| Formula | Space group | Functional | Result |
|---|---|---|---|
| hexagonal Ga$_2$Pt$_4$ScZr | P$\bar{6}$m2 | r2SCAN | resistivity–mean free path product along the worst axis 33.3 ×10⁻¹⁶ Ω m² |
| orthorhombic La$_4$OSbSn | Cmcm | r²SCAN+rVV10 | resistivity–mean free path product along the worst axis 54.8 ×10⁻¹⁶ Ω m²; current spin polarisation P 11 % |
| Mg5Pd2Sn2 | Cmce | r2SCAN | resistivity–mean free path product along the worst axis 24.7 ×10⁻¹⁶ Ω m² |
| tetragonal CuNiPdPt | I$\bar{4}$m2 | r2SCAN | resistivity–mean free path product along the worst axis 12.7 ×10⁻¹⁶ Ω m²; current spin polarisation P 58 % |